{"formula": "Al2MgSi2", "sg": "P-3m1, trigonal", "xc": "r2SCAN", "real relative permittivity (n² − k²) at 633 nm": 31, "imaginary part of the relative permittivity at 633 nm": 7.8}
{"formula": "Cu2CoMn3(PO4)6", "sg": "P1", "xc": "r2SCAN+U shifted to the HSE06 gap", "index of refraction at 589 nm for light polarized 6° from the c-axis": 2.13, "real part of the refractive index at 589 nm with the electric field 53° off the b axis": 2.29, "589 nm refractive index along an indicatrix axis inclined at 17° to a": 2.34}